First-principles data

Compound & Space group & System & Theory & Result \\
\hline
zincite (ZnO) & - & zinc vacancy adjacent to a magnesium atom occupying a zinc lattice site, charge 0, spin 1, about C1 symmetry, nucleus: Zn with 4 O at 1.94 to 2.00 Å, 3.97 Å from the atom with the most spin & HSE06 & ⁶⁷Zn quadrupolar coupling constant C_Q 16.7 MHz; electric field gradient asymmetry parameter 0.33; ∫(ρ↑ − ρ↓) dV over the atom's Voronoi cell 0.006 electrons; atomic s spin population ρ_s (PAW sphere) -0.005 electrons; PAW-sphere p spin population of the atom -0.006 electrons; d-projected spin magnetization within the atom's PAW sphere 0.017 electrons \\
InGaZnO4 & P2/m & gallium vacancy adjacent to a hafnium atom occupying an indium lattice site, Ga and Zn ordered in rows, charge -1, spin 1/2, on the In site with 6 O at a mean 2.19 Å, about C1 symmetry, nucleus: Zn with 4 O at 1.95 to 2.00 Å, 1.96 Å from the atom with the most spin, the lower in isotropic coupling's size of 2 such & PBEsol on HSE06 geometries & ⁶⁷Zn quadrupolar coupling constant C_Q 9.91 MHz; ∫(ρ↑ − ρ↓) dV over the atom's Voronoi cell 0.020 electrons \\